crystal & space group & system & functional & result \\
\hline
rhombohedral Ni3Fe & R-3m & 12 GPa & PBEsol & lattice constant a 2.416 Å; lattice constant c 23.81 Å; density 9.599 g/cm³; mean distance to the nearest neighbour 2.416 Å; shortest distance from Fe to its first shell of neighbours 2.416 Å; longest distance from Fe to its first shell of neighbours 2.425 Å \\
orthorhombic Sn3GeO8 & Cmmm & -1% axial strain in the [010] direction & PBEsol & lattice constant a 6.604 Å; lattice constant b 6.573 Å; lattice constant c 6.300 Å; density 6.761 g/cm³; mean distance to the nearest neighbour 1.971 Å; shortest distance from Sn to its first shell of neighbours 2.030 Å \\